We ran r2SCAN on a (101̄1) slab of BeB₂O₄ (space group #148) and found that its surface energy γ is 1.5 J/m^2.
We ran r2SCAN on a (101) slab of KBaAuTe (space group #129) and found that its surface energy γ is 0.3 J/m^2.
We ran r2SCAN on a (202̄3) slab of CuReN₂ (space group #194) (remark: may be polar) and found that its surface energy γ is 2.5 J/m^2.
We ran r2SCAN+rVV10 on a (312) slab of tellurium dioxide (space group #122) and found that its surface energy γ is 0.5 J/m^2.
When a (111) slab of BeCN₂ (space group #9) is calculated with r2SCAN (remark: may be polar), the surface energy γ is 1.5 J/m^2.
We ran r2SCAN+rVV10 on a (110) slab of ZrNbFe₄Sn₂ (space group #123) and found that its surface energy γ is 2.1 J/m^2.
When a (103) slab of CaAg₂S₂ (space group #141) is calculated with r2SCAN, the surface energy γ is 0.6 J/m^2.
When a (211) slab of Cd₂Nb₂O₆F (space group #227) is calculated with r2SCAN (remark: perhaps lowered by a distortion), the surface energy γ is 0.8 J/m^2.
We ran r2SCAN on a (101) slab of HfMnGe (space group #62) and found that its surface energy γ is 2.1 J/m^2.
When a (112̄0) slab of YPd₄Ga₃ (space group #194) is calculated with r2SCAN, the surface energy γ is 1.2 J/m^2.
When a (051) slab of LiTa₃Ir₃AlSn₂ (space group #44) is calculated with r2SCAN (remark: may be polar), the surface energy γ is 2.2 J/m^2.
When the (001) surface of Ag3SbS4 (space group I-42m) is calculated with r2SCAN+rVV10 (remark: may be polar), the surface energy γ is 0.7 J/m^2.
We ran r2SCAN on the (0001) surface of V3ZnN (space group R-3m) and found that its surface energy γ is 2.2 J/m^2.
When a (001) slab of AgHg₂Si₂F₁₃ (space group #2) is calculated with r2SCAN, the surface energy γ is 0.1 J/m^2.
We ran r2SCAN on a (011̄8) slab of Ta₂Mo₂C₃ (space group #166) and found that its surface energy γ is 2.0 J/m^2.
We ran PBEsol on a (001) slab of LaTiN₂ (space group #129) and found that its surface energy γ is 1.4 J/m^2.